Simulation summary

* Rb3CrTe4 (space group I-43m), -1% biaxial strain in the (001) plane: WC net moment 0.13 μB/atom